formula	symmetry	method	remark	m_e* [m0]
Zn2Sb2O7	C2/m	r2SCAN	doubtful: the cell may not be fully relaxed	0.29
GeZrO3	R3m	PBEsol	doubtful: two programs disagree under PBEsol	0.83